At the r²SCAN+rVV10 level, a slab model of the orthorhombic Pca21 ZrO2 (011) surface (free-standing, 8 cation layers) (polar axis c, with 2 × (OH⁻ added on the positive face and H⁺ added on the negative face) per 38 Å² cell) (remark: not checked against measurements; the bare film is only metastable; it may have no barrier to the lower form; sensitive to the arrangement of H; only metastable) shows a change in ionisation energy from the bare film (from the bulk band edge, mean of both faces) of -0.61 eV.

According to r²SCAN+rVV10, a free-standing (101) film of 5 cation layers cut from tetragonal (P42/nmc) Hf0.5Zr0.5O2 (indexed on a 3.6 × 3.6 × 5.2 Å cell, Hf and Zr in alternate planes, with 1 H2O taken up on each face per 45 Å² cell) (remark: not checked against measurements; the bare film is only metastable; sensitive to the arrangement of H) has a change in ionisation energy from the bare film (from the bulk band edge, mean of both faces) of -0.41 eV.

At the one-shot HSE06 on r²SCAN+rVV10 orbitals and geometries level, a slab model of the orthorhombic Pca21 HfO2 (011) surface (free-standing, 12 cation layers) (polar axis c, with 3 H2O taken up on each face and 1 × (H⁺ taken off on the positive face and H⁺ added on the negative face) per 37 Å² cell) (remark: not checked against measurements; the bare film is only metastable; some molecules are loosely bound and turn easily; sensitive to the arrangement of H) shows a change in ionisation energy from the bare film (from the bulk band edge, mean of both faces) of 0.14 eV.